First-principles data

Crystal, Case, Method, Remark, Result
Mg/Ti co-substituted wurtzite GaN with cation-site fractions of 8.33% Mg and 8.33% Ti, "cell and ions relaxed to zero stress, one Ga40Mg4Ti4N48 SQS cell, single ferroelectric domain", DFT (PBEsol), not checked against measurements, "piezoelectric stress coefficient e33 0.97 C m⁻²; piezoelectric stress coefficient e31 -0.43 C m⁻²; piezoelectric stress coefficient e15 -0.26 C m⁻²; thin-film piezoelectric stress constant e31,f (clamped) -0.73 C m⁻²"
Nd-doped wurtzite GaN with Nd on 4.17% of cation sites, "cell and ions relaxed to zero stress, one Ga46Nd2N48 SQS cell, single ferroelectric domain", r2SCAN+rVV10, not checked against measurements, "piezoelectric stress coefficient e33 0.85 C m⁻²; piezoelectric stress coefficient e31 -0.45 C m⁻²; piezoelectric stress coefficient e15 -0.34 C m⁻²; thin-film piezoelectric stress constant e31,f (clamped) -0.69 C m⁻²"
AlN in the B4 (wurtzite) structure, "coherently strained (0001) film, -2% biaxial, one polarization domain", r2SCAN+rVV10, not checked against measurements, "piezoelectric stress coefficient e33 1.18 C m⁻²; piezoelectric stress coefficient e31 -0.71 C m⁻²; piezoelectric stress coefficient e15 -0.46 C m⁻²; thin-film piezoelectric stress constant e31,f (clamped) -1.01 C m⁻²"
polar orthorhombic HfO2 (space group Pca2₁), "biaxially strained (0%) (101) film, monodomain state, direction 1 the long axis and direction 3 the polar axis, with P measured from fluorite", r2SCAN meta-GGA, not checked against measurements, piezoelectric stress coefficient e33 -1.27 C m⁻²; piezoelectric stress coefficient e31 -1.81 C m⁻²; piezoelectric stress coefficient e32 -1.45 C m⁻²; piezoelectric stress coefficient e15 -0.29 C m⁻²; piezoelectric stress coefficient e24 0.63 C m⁻²